Computed values

Crystal	Symmetry	Method	Volume per atom [Å3/atom]
LiMnP	R-3m, #166	r2SCANh	16.8